First-principles data

ordered In0.4Al0.6Sb [#119]
functional: PBEsol
hole effective mass (harmonic mean over directions): 0.103 mₑ
isotropic shear modulus μ (Hill approximation): 25.25 GPa
Hill-averaged Young's modulus: 64.67 GPa
single-crystal elastic constant C11: 88.40 GPa
single-crystal elastic constant C12: 22.42 GPa

Mg3Zn2S5 [C2/m]
functional: PBEsol
ΔE_f: -1.1 eV atom⁻¹